DFT results

compound  symmetry  case  measured  theory  remark  result
orthorhombic Zn₂VN₃  Cmc2₁  -  -  DFT-r2SCAN  -  calculated density 5.39 g/cc; energy relative to the most stable decomposition products -126 meV per atom; cohesive energy (E_coh) 4.24 eV/atom
Hg24Zn7TcSe32  I-42m  -  -  r²SCAN+rVV10  -  enthalpy of formation -0.33 eV/atom
rhombohedral Li₃Cu₃Al₂  R3m  -  -  DFT-r2SCAN  -  magnetic moment 0.00 μB per atom
orthorhombic CsGdZnTe₃  Cmcm  -  -  r²SCAN+rVV10, without spin-orbit coupling, averaged at 300 K, over all directions  -  average hole effective mass 0.49 m0
orthorhombic YSeBr  Pmmn  -  -  PBEsol, at the ground state's structure  -  Ce(III) 5d level depth below EC (est.) 0.40 eV
scheelite-type BaMoO₄  I4₁/a  -  formation enthalpy = -370 kcal/mol, or -2.67 eV/atom (298 K)  vdW-DF-cx  -  enthalpy of formation -2.65 eV/atom
vysotskite (PdS)  P42/m  Ge on Pd's site  -  the study of a defect (r²SCAN, against HSE06's band edges)  -  defect formation energy E_f (EF at midgap, most favorable chemical potentials) -0.05 eV
CaFe2O4-type SrY₂O₄  -  -  -  r²SCAN (on a learned potential's structures, which DFT didn't relax again where its forces were small, with any size correction from that potential's own relaxations)  -  lowest energy barrier for long-range migration of interstitial Cu 0.844 eV
orthorhombic Lu₂TiO₅  Ama2  -  -  DFT-r2SCAN  -  B0 143 GPa
HoFeO3  Pnma  -  -  r²SCAN+rVV10  -  energy of the next band above the CBM at the same k-point, relative to the CBM 0.11 eV; minimum energy spacing between the highest and second-highest valence bands near the band edge 0.00 eV; hole effective mass in the lightest direction 2.09 m0; hole effective mass in the heaviest direction 2.52 m0; abs(Ev↑ − Ev↓) 0.00 eV; VB1–VB2 splitting at the VBM 0.07 eV
triclinic Y₄Zr₃O₁₂  P-1  -  -  DFT-r2SCAN  -  theoretical smallest direct band-gap energy Eg,dir 4.86 eV
tetragonal Hf₂MnCo₅B₂  P4/mbm  -  -  DFT-r2SCAN  -  calculated density 10.66 g/cc; energy relative to the most stable decomposition products 0 meV per atom; cohesive energy (E_coh) 5.67 eV/atom; density of states at the Fermi level 0.27 per eV per atom
Hf4NbN5  I4/m  -  -  the RPA on the rivals' mixture (on r²SCAN's orbitals)  -  E_RPA(compound) − E_RPA(competing phases) 22 meV per atom
monoclinic SrZn₇O₈  Cm  -  -  the study of doping limits (r²SCAN, against HSE06's band edges)  -  n-type doping limit below the CBM -1.11 eV; p-type Fermi-level pinning energy above the valence-band maximum 0.80 eV
orthorhombic HfAu₃  Pmmn  -  -  r²SCAN+rVV10  -  enthalpy of formation -0.52 eV/atom
monoclinic Mg₂ZnTe₃  Cc  -  -  r²SCAN+rVV10  -  cell volume per atom 31.6 Å^3/atom
CaCuGe3  P2/m  -  -  DFT-r2SCAN  -  calculated density 5.55 g/cc; energy relative to the most stable decomposition products 61 meV per atom; cohesive energy (E_coh) 3.84 eV/atom; density of states at the Fermi level 0.27 per eV per atom
(110)-oriented tetragonal SrAu₅Zn surface  I-4m2  -  -  DFT-r2SCAN  -  COOH adsorption energy using the regularized-restored SCAN (r²SCAN) functional -1.29 eV; HCOO adsorption energy using the regularized-restored SCAN (r²SCAN) functional -2.40 eV; adsorption energy of COOH relative to that of HCOO at the r²SCAN level 1.111 eV
tephroite (Mn₂SiO₄)  -  -  Grüneisen parameter = 1.06 (300 K)  r²SCAN+U, quasi-harmonic to first order  -  average linear thermal expansion coefficient at 300 K (r2SCAN+U) 8.6 10⁻⁶/K; r2SCAN+U mean CLTE, 300 K to 1000 K 10.0 10⁻⁶/K; r2SCAN+U Grüneisen parameter γ at 300 K 1.24; isochoric thermal pressure coefficient γV at 300 K from r2SCAN with a Hubbard U correction 3.20 MPa/K
(103)-oriented orthorhombic ScZr₂N₂ surface  Immm  -  -  DFT-r2SCAN  on (103), with the saddle 0.24 eV below the gas  dissociative adsorption barrier of gas-phase NH₃ (r2SCAN) 0.00 eV
monoclinic Tl₂Ca₃Cl₈  C2/m  -  -  DFT-HSE06  -  theoretical Eg 5.69 eV
Lu16HfZr15O56  Cm  -  -  DFT-HSE06  -  theoretical band gap including spin-orbit coupling 5.80 eV
tetragonal KGaTe₂  I-42d  -  -  DFT-HSE06  -  theoretical smallest direct band-gap energy Eg,dir 2.14 eV; theoretical band gap including spin-orbit coupling 2.00 eV
CaZn2Si2  C2/m  (111) surface  -  r²SCAN+rVV10  -  vacuum work function 4.14 eV
orthorhombic La₃InO₆  Cmc2₁  Fe interstitial  -  r²SCAN, against HSE06's band edges  -  ionization energy of the deepest defect level, measured from the nearer band edge 2.06 eV
(10-11)-oriented trigonal TmAgTe₂ surface  P-3m1  -  -  r²SCAN+rVV10  4f levels left out  E_vac − E_VBM 5.33 eV
monoclinic Sr₂CdWO₆  -  -  -  DFT-r2SCAN  -  cell volume per atom 13.7 Å^3/atom
rhombohedral MnSi₁₅N₃₂  R-3  -  -  DFT-r2SCAN  -  shear elastic modulus 354 GPa; Young's modulus E 791 GPa
orthorhombic Y₄SiC₂  Cmcm  -  -  r²SCAN+rVV10  -  shear elastic modulus 60 GPa; Young's modulus E 148 GPa
spinel MgIn₂O₄  Fd-3m  neutral O vacancy, O-rich  -  DFT-r2SCAN  -  energy of formation 4.77 eV
(130)-oriented orthorhombic Hf₃NiC surface  Cmcm  no spin  -  DFT-r2SCAN  -  γ_surf 2.06 J/m²
hexagonal Sc₂GaS  P6₃/mmc  -  -  r²SCAN+rVV10  -  magnetic moment 0.00 μB per atom